Computed values

yttrium scandium oxide (Y₂Sc₂O) (P4/mmm, tetragonal), neutral V_Sc center (12-fold site), supercell size: 30 atoms by TM => near-Fermi-level density of states (DOS, window half-width ≈ 0.4 eV) 1.171 states/eV per atom
C1 Hf1 S1 Zr1(112̄0) slab (R3m, rhombohedral), film 6.7 angstroms in thickness by r2SCAN+rVV10 => WF 3.60 eV
Ca3Al2Si2 (C2/m), In substituting for Al, 1 in 10 by GAM (remark: doubtful: it includes the strain energy of another functional's geometry) => energy of substitution -0.18 eV
Se3 Te1 Zr2 (Cc, monoclinic) by rev-vdW-DF2 => average distance from Zr to its 6 nearest neighbors 2.750 angstrom
manganese aluminum silicide (Mn₂AlSi) (P4/mmm, tetragonal), (110) surface plane, film 6.1 angstroms in thickness by PBEsol => near-Fermi-level density of states (DOS, window half-width ≈ 0.2 eV) 0.839 states/eV per atom, degree of spin polarisation around EF -42.03 %, maximum spin magnetic moment on a single atom 2.198 Bohr magnetons
As1 P5 Sr8 (I4̄, tetragonal), neutral Hᵢ center, 28-atom supercell, elemental reference states by HSE06 (remark: doubtful: it includes the strain energy of another functional's geometry) => formation energy -0.89 eV
yttrium zirconium nitride (YZr₂N₃) (P3̄m1, trigonal), Sc_Zr center, 1 out of 8 by rev-vdW-DF2 => near-Fermi-level density of states (DOS, window half-width ≈ 0.4 eV) 0.267 states/eV per atom
TaFePd14 (P4/mmm), Pt substituting for Pd (site 4 of 5), 1 in 28 by r2SCAN+rVV10 => near-Fermi-level density of states (DOS, window half-width ≈ 0.4 eV) 0.891 states/eV per atom, degree of spin polarisation around EF -14.22 %, total magnetization of the cell 9.518 Bohr magnetons, maximum spin magnetic moment on a single atom 3.604 Bohr magnetons
Cu₇GaAl₄ intermetallic (P1̄, triclinic), neutral V_Al center (next to 3 Al, 8 Cu and 1 Ga), supercell size: 24 atoms by TM (remark: doubtful) => near-Fermi-level density of states (DOS, window half-width ≈ 0.4 eV) 0.249 states/eV per atom
Bi2 Cd8 Cs1 P4 Rb1 (C2/m, monoclinic) by PET-OMAD-S (machine-learned potential) => bulk modulus K 37 GPa
monocalcium aluminate(010) slab (P2₁/m, monoclinic), film 7.5 angstroms in thickness by PET-OMat-S (machine-learned potential) => surface formation energy 0.89 J/m2
Sr₅Pt₂Sn intermetallic (Fmmm, orthorhombic), Ni_Pt center, 1 out of 8 by r2SCAN => unit-cell parameter a 11.61 angstrom, length of lattice vector b 11.70 angstrom, length of lattice vector c 15.40 angstrom, mean dopant–nearest-neighbour distance 2.487 angstrom, relative change in mean atomic volume 0.003 %
MgZn2-type Na₂Ba, In_Na center (site 1 of 2), 1 out of 24 by PBEsol => energy of substitution -0.60 eV
Be1 Ge2 Mg1 N4 (Ama2, orthorhombic) by HSE06 => calculated Eg 3.16 eV
NiSn₂ intermetallic (Fm3̄m, cubic) by PBEsol+DMFT => largest long-lived d-shell local moment in the paramagnetic state 0.039 Bohr magnetons, largest equal-time local magnetic moment of any d shell 0.954 Bohr magnetons
NaSr4B3N6 (Im-3m), neutral N vacancy, 28-atom cell by r2SCAN => total magnetization of the cell 0.931 Bohr magnetons, maximum spin magnetic moment on a single atom 0.080 Bohr magnetons
Li2RhAl (F-43m) by SCAN+rVV10 => near-Fermi-level density of states (DOS, window half-width ≈ 0.4 eV) 0.280 states/eV per atom
Nb₃Al₂ intermetallic (P4/mbm, tetragonal), (100) surface plane, film 17.4 angstroms in thickness by r2SCAN => WF 4.19 eV
palladium antimonide (Pd₃Sb₂) (Ibam, orthorhombic) by r2SCAN => formation energy per atom -0.43 eV atom⁻¹
scandium telluride (Sc₅Te₄) (I4/m, tetragonal), neutral Heᵢ center, supercell size: 27 atoms by r2SCAN => near-Fermi-level density of states (DOS, window half-width ≈ 0.4 eV) 0.985 states/eV per atom
tin silicide (SnSi₁₅) (P3m1, trigonal), neutral Siᵢ center, supercell size: 64 atoms by HSE06 (remark: doubtful: a label or description may not fit the structure that was computed) => near-Fermi-level density of states (DOS, window half-width ≈ 0.4 eV) 0.059 states/eV per atom
iron aluminum gallium boride (Fe₆AlGaB) (P6̄, hexagonal) by r2SCAN => average volume per atom 11.5 Å^3/atom
Sr₃CaPt₂Pd intermetallic (R3m, rhombohedral) by r2SCAN => density 6.953 g cm⁻³, average distance from each atom to its closest neighbor 3.062 angstrom, unit-cell parameter a 5.154 angstrom, length of lattice vector c 24.90 angstrom, average distance from Ca to its 5 nearest neighbors 3.093 angstrom, average distance from Sr to its 5 nearest neighbors 3.151 angstrom
beryllium cadmium telluride (BeCd₂Te₃) (Cmc2₁, orthorhombic) by GLLB-SC => harmonic average of the effective mass of holes over crystal directions 0.309 mₑ